- Si0.5Ge0.5(100)-(2×1) slab whose dimer atoms each carry one H, O atom (in O3Ru; bonded to Ru, and to Si of the surface) of reacted RuO4 (split into O3Ru (on Ge and Si) and O (on Si)), surface coverage 0.82 nm⁻²: HSE06 ΔSCF on r2SCAN+rVV10 geometries (remark: its lab check passed, but had no case like this; one random arrangement of the alloy; other products may be lower) core-level O 1s binding energy (from the vacuum level of the adsorbate-free surface, calibrated to one measured line) 535.15 eV
- α-quartz SiO2(0001) with 9.7 geminal silanols per nm², surface O atom (bonded to H and Si, and to Al of the adsorbate; donating an H bond to O; 0.1 Å below the adsorbate-free surface's top heavy atom) beside intact adsorbed AlMe3, coverage 0.70 per nm²: PBEsol ΔSCF on r2SCAN+rVV10 geometries (remark: its lab check passed, but had no case like this) core-level O 1s binding energy (from the vacuum level of the adsorbate-free surface, calibrated to one measured line) 538.70 eV, core-level O 1s binding-energy shift (relative to the substrate's own line) 0.72 eV
- Mo(110), with half a layer of O in threefold hollows (2×1), surface O atom (bonded to 3 Mo, and to Si of the adsorbate; 0.1 Å above the adsorbate-free surface's top heavy atom) beside intact adsorbed SiMe2(NMe2)2, coverage 0.89 per nm²: PBEsol ΔSCF on r2SCAN+rVV10 geometries (remark: its lab check passed, but had no case like this) core-level O 1s binding energy (from the Fermi level, calibrated to one measured line) 531.12 eV
- amorphous HfO2 with 6.7 OH groups/nm², O atom (bonded to H and O; accepting an H bond from O, donating an H bond to O) of intact adsorbed H2O2, surface coverage 0.84 nm⁻²: r2SCAN ΔSCF on r2SCAN+rVV10 geometries (remark: its lab check passed, but had no case like this; one small patch, and a learned potential made the glass; less sure, as electrons probably drifted into a level that the hole pulls down) core-level O 1s binding energy (from the vacuum level of the adsorbate-free surface, calibrated to one measured line) 537.92 eV, core-level O 1s binding-energy shift (relative to the substrate's own line) 3.57 eV, final-state (screening) part of the O 1s shift (relative to the substrate's own line) 1.19 eV
- clean Ru(0001) surface, O atom (bonded to C, and to Ru of the surface) of intact adsorbed HCOOH, surface coverage 0.99 nm⁻²: RPBE ΔSCF on r2SCAN+rVV10 geometries (remark: at best metastable, as a reacted form is lower) core-level O 1s binding energy (from the Fermi level, calibrated to one measured line) 532.25 eV
- amorphous InGaZnO4 with 6.9 OH groups/nm², O atom (in Cl3HOTa; bonded to H and Ta) of the adsorbed product of the step O-TaCl4* + H2O → O-TaCl3(OH)* + HCl (earlier: TaCl5 binds at O-H and loses Cl as HCl), surface coverage 0.86 nm⁻²: PBEsol ΔSCF on r2SCAN+rVV10 geometries (remark: its lab check passed, but had no case like this; one small patch, and a learned potential made the glass; the surface is metastable, as it has a lower form; the product may have lower forms) core-level O 1s binding energy (from the vacuum level of the adsorbate-free surface, calibrated to one measured line) 536.92 eV, core-level O 1s binding-energy shift (relative to the substrate's own line) 2.28 eV
- amorphous Al2O3 with 7.2 OH groups/nm², surface O atom (bonded to 2 Al; accepting an H bond from O; 2.5 Å below the surface's top heavy atom): HSE06 ΔSCF on r2SCAN+rVV10 geometries (remark: one small patch, and a learned potential made the glass; the surface is metastable, as it has a lower form) core-level O 1s binding energy (from the vacuum level, calibrated to one measured line) 535.78 eV, core-level O 1s binding-energy shift (relative to the substrate's own line) -0.21 eV
- anatase TiO2(001) hydroxylated to 4.7 terminal OH groups/nm², O atom (bonded to H and C, and to Ti of the surface) of intact adsorbed iPrOH, surface coverage 0.78 nm⁻²: PBEsol ΔSCF on r2SCAN+rVV10 geometries (remark: the real surface's full reconstruction is left out) core-level O 1s binding energy (from the vacuum level of the adsorbate-free surface, calibrated to one measured line) 538.79 eV, core-level O 1s binding-energy shift (relative to the substrate's own line) 3.10 eV